At the DFT (PBEsol) level, CdLi2Te2 in P2_1/m (at 1.5 GPa) shows an average electron effective mass of 0.35 m_0.